Compound  Space group  System  Functional  Remark  Result  experiment
Ta2WAgP2S2  P-6m2  -  PBEsol  -  shear modulus of elasticity 46 GPa; Young's modulus 125 GPa  -
Cs20IrAs3S16F8  Amm2  -  HSEsol  -  magnetization M 0.00 μB per atom  -
niobium-germanium  P4/mmm  -  r2SCAN  -  volumetric mass density 8.43 g/cc; signed distance to the hull of all other phases (positive above) 134 meV per atom; E_coh 6.04 eV per atom; total DOS at the Fermi energy 0.81 per eV per atom  Nb3Ge (β-W type, Pm-3n): density = 8.47 g/cm³ (X-ray density)
scandium pyrogermanate  P41212  (001) surface plane  r2SCAN  -  surface formation energy 1.22 J/m2  -
Mg2AuInS4  Pmn21  -  r2SCAN  -  formation energy from the elements -1.03 eV per atom  -
YAlWO5  Pbam  -  r2SCAN  -  computed electronic band gap 0.48 eV  -
LaAgAlTaO6  P4/nmm  -  HSE06  -  computed electronic band gap 4.52 eV  -
CaBe2P2  P-3m1  -  r²SCAN+rVV10  -  bulk modulus B 87 GPa  -
LiVO3·H2O  P1  -  HSE06  -  computed Eg^dir 4.15 eV  -
Mg2HfO4  P4122  -  r²SCAN+rVV10  -  volumetric mass density 5.98 g/cc; signed distance to the hull of all other phases (positive above) 63 meV per atom; E_coh 6.44 eV per atom  -
Ti3WGe4Sb4  P4mm  (001) surface, sites: 1  RPA, on RPBE's structures  -  RPA adsorption energy of H -0.23 eV; RPA adsorption energy of OH 0.02 eV; RPA relative adsorption energy Ead(H) − Ead(OH) -0.26 eV  -
Ge3SiO  P3  (01-11) surface plane  r2SCAN  -  surface formation energy 1.14 J/m2  -
LiTa3Os4  P4/mmm  (111) surface plane  r2SCAN  -  work function φ 4.11 eV  -
AcCu3  Pnma  (010) surface plane  r²SCAN+rVV10  -  surface formation energy 1.17 J/m2  -
Na2BaPb2TeSe3  R3m  -  r²SCAN+rVV10  -  magnetization M 0.00 μB per atom  -
Rb2Na4MgSc4HfO12  Pmma  -  HSE06  -  cell volume per atom 12.6 Å^3/atom  -
Ca5Ag3  I4/mcm  -  r²SCAN+rVV10  -  volumetric mass density 3.74 g/cc; signed distance to the hull of all other phases (positive above) -8 meV per atom; E_coh 2.81 eV per atom; total DOS at the Fermi energy 0.64 per eV per atom  -
Ir4Cu2Ga9  P31m  -  r2SCAN  -  formation energy from the elements -0.39 eV per atom  -
ordered Sc1.5In0.5N  P63/mmc  -  r2SCAN  -  bulk modulus B 130 GPa  -
CuGa14TaN16  Pmm2  -  r²SCANh  -  computed electronic band gap 1.16 eV  -
La16Ni8O33  I-4  -  r2SCAN  -  magnetization M 0.00 μB per atom  -
BaGe2O3  R32  -  r2SCAN  -  cell volume per atom 20.5 Å^3/atom  -
LiZn2BO4  Pc  O-site F  a hydrogen-like model (on r²SCAN's band mass)  a hydrogen-like estimate  HSE06 donor transition level of the dopant below the conduction-band minimum 0.09 eV; min(ET − EV, EC − ET) for the deepest defect level in HSE06 0.09 eV  -
CsLuTe2  P63/mmc  -  HSE06  -  computed electronic band gap 1.98 eV  -
Bi2Ti3O9  Ima2  -  r²SCAN+rVV10  -  computed electronic band gap 2.65 eV  -
LiBa2LuH4O2  P4/mmm  -  r2SCAN  -  cell volume per atom 14.8 Å^3/atom  -
SrGa2B2O7  Cmcm  -  TASK  -  computed direct–fundamental bandgap difference (TASK) 0.05 eV  -
Nb3Pt2B7  P-3m1  (10-19) surface plane  r2SCAN  -  surface formation energy 1.50 J/m2  -
CsAcTh2Te4  R-3m  -  r2SCAN  -  volumetric mass density 7.36 g/cc; signed distance to the hull of all other phases (positive above) 88 meV per atom; E_coh 4.58 eV per atom; total DOS at the Fermi energy 0.56 per eV per atom  -
Ba2In2Te3  I213  -  r²SCAN+rVV10  -  computed electronic band gap 1.09 eV  -
AcBO3  Pnma  -  r2SCAN  -  bulk modulus B 104 GPa  -
scheelite-type lanthanum arsenate  -  -  r2SCAN  -  formation energy from the elements -2.60 eV per atom  LaAsO4 (P21/c): formation enthalpy = -1556.9 kJ/mol (298 K)